Computed values

| Crystal | System | Functional | Remark | (0/1-) thermodynamic transition level above the valence band edge [eV] | Pressure coefficient of ε(0/-1) − E<sub>V</sub> [meV/GPa] | d[E<sub>C</sub> − ε(0/-1)]/dP [meV/GPa] |
|---|---|---|---|---|---|---|
| Si | B-vacancy complex (VSi–BSi), most stable geometry for each charge state | DD-r²SCAN | the spin is unsure | 0.69 | 6 | -23 |